Simulation summary

compound, system, method, remark, smallest bond length d(O–H) [Å], longest O–H bond length [Å], oxygen–hafnium bond length [Å], H···acceptor distance of the hydrogen bond accepted from O [Å], H···acceptor distance of the hydrogen bond donated to Se [Å]
"OH-terminated m-HfO2(-111) (terminal OH: 2.3 nm⁻², bridging OH: 2.3 nm⁻²)", "surface O atom (bonded to 2 H and Hf; accepting an H bond from O, donating an H bond to Se; 0.2 Å above the adsorbate-free surface's top heavy atom) beside reacted H2Se (split into HSe (on Hf) and H (on O)), adsorbed at an areal density of 0.76/nm²", r2SCAN+rVV10, other products may be lower, 0.96, 1.03, 2.24, 2.18, 2.10